Ti-Ni-Au compound Ti₂NiAu (P4mm), (100) plane strained biaxially by +1.2% by HSE06 -> density of states within about 0.2 eV of the Fermi level 0.485 states/eV per atom, mean Fermi velocity 4.262 10⁵ m/s, energy relative to the unstrained cell 2.684 meV/atom, mean in-plane stress, positive in tension 2.355 GPa
CdInGaSe2Te2 (C2), -1.2% uniaxial strain along [001] by PBEsol -> energy relative to the unstrained cell 0.381 meV/atom, uniaxial stress, positive in tension -0.334 GPa
Zn₃CdSe₂Te₂ (R3m), uniaxial [112̄0] strain of +2.25% by N12 (remark: without LO-TO splitting) -> top optical phonon 222 cm⁻¹
In-Ga compound InGa₂ (Fd3̄m) by MS-B86bl -> energy of formation 0.05 eV per atom
Sr-Ca-Au-Al compound SrCaAuAl (Amm2) by PET-OMAD-S (machine-learned potential) -> volume 28.3 Å³ per atom
PtTi₂S₄Se₂ (P3m1) by rVV10 -> density of states within about 0.2 eV of the Fermi level 0.251 states/eV per atom, shear modulus (Hill average) 24.86 GPa, Young's modulus (Hill average) 62.31 GPa, elastic constant C11 129.9 GPa, elastic constant C12 35.78 GPa, elastic constant C13 19.04 GPa
InCuSiSe₄ (I4̄) by OFR2 -> hole mass (harmonic mean over directions) 0.386 m_e
Hf₄C₃N (P4/mmm) by PET-MAD-S 1.6 (machine-learned potential) -> shear modulus (Hill average) 173.1 GPa, Young's modulus (Hill average) 412.3 GPa, elastic constant C11 442.8 GPa, elastic constant C12 151.1 GPa, elastic constant C13 77.69 GPa, elastic constant C33 503.5 GPa
Fe5Al4Si (P4/mmm) by r2SCAN+SOC -> density of states within about 0.2 eV of the Fermi level 0.726 states/eV per atom, largest spin moment on one atom 0.978 μB, largest orbital moment on one atom, in size 0.046 μB
BiCuOTe (P4/nmm) by r2SCAN (remark: doubtful: the gap is so narrow that the bands may be crossed or inverted) -> calculated band gap 0.06 eV [experiment: band gap = 0.4 eV (approximate value)]
magnesium oxide (MgO) (R3m) by r2SCAN -> lowest optical phonon at the zone centre (negative if imaginary) 106.9 cm⁻¹
La2SbSe (R-3m), on the lattice of La2AsSe by PBEsol -> density of states within about 0.2 eV of the Fermi level 0.412 states/eV per atom, mean Fermi velocity 5.774 10⁵ m/s, Drude plasma energy (mean over directions) 3.900 eV, Drude plasma energy (in the basal plane) 3.805 eV, Drude plasma energy (along c) 4.085 eV, resistivity times mean free path, ρλ (mean over directions) 20.11 10⁻¹⁶ Ω m²
brookite TiO2 (Pbca), +4.5% shear strain between [100] and [001] by r2SCAN -> energy relative to the unstrained cell 7.371 meV/atom, shear stress 4.903 GPa
Ba2SrCaTa2O9 (P-3m1) by DD-r2SCANH -> calculated band gap 5.85 eV
Rb₂TeO₂F₄ (I4/m) by CAM-B3LYP -> volume 19.8 Å³ per atom
indium tin antimonide (InSnSb) (P3m1), uniaxial [0001] strain of +0.75% by HSE06 (remark: without LO-TO splitting) -> top optical phonon 128 cm⁻¹